Computed values

[r2SCAN] interfacial diffusion of Si along the Ti-terminated Rh(111)–TiN(111) coincidence boundary, matched at 16:13 surface cells, rotated by 13.9°, TiN strained by -0.4% and -0.4% (remark: this method missed its lab check; an idealized interface): substitutional Si energy relative to the most stable Si site there = 0.00 eV, energy of substitutional Si paired with an Rh-site vacancy, relative to the lowest-energy Si state there = 1.27 eV